DFT results

Q: What does r2SCAN meta-GGA give for the point defect Y_{W} in D019 WIr3 (doped with 25% yttrium)?
A: The density of states within about 0.4 eV of the Fermi level is 0.432 states/eV per atom.

Q: What does HSE06 hybrid DFT give for the point defect Cd_{Al} in Y3CuAl3Si2 (space group P31m, No. 157) (1 of 9 replaced)?
A: The density of states within about 0.4 eV of the Fermi level is 0.342 states/eV per atom.